- CrV3O8 (space group Cm): r2SCAN+U heat of formation -2.39 eV/atom